Calculated properties

| crystal | system | functional | remark | defect-induced initial-state W 4f core-level shift for one atom 3.3 Å from the defect center [eV] | defect-induced initial-state Se 3d core-level shift for one atom 3.3 Å from the defect center [eV] | defect-induced initial-state O 1s core-level shift for one atom 3.3 Å from the defect center [eV] | defect-induced initial-state Se 3d core-level shift for one atom 3.5 Å from the defect center [eV] | defect-induced initial-state Se 3d core-level shift for one atom 3.9 Å from the defect center [eV] | defect-induced initial-state Se 3d core-level shift for one atom 4.1 Å from the defect center [eV] |
|---|---|---|---|---|---|---|---|---|---|
| amorphous HfO2/monolayer WSe2 stack | Se vacancy with added 2 H (charge +2; 1.3 Å into the monolayer WSe2 from the interface; nearest its centre are H at 1.5 Å, W at 2.2 Å and H at 2.3 Å) in a stack | PBEsol on HSE06+D3(BJ) geometries | atoms' shifts narrowly missed their lab check; one small model of the interface | 0.58 | 0.38 | 0.33 | 0.38 | 0.42 | 0.32 |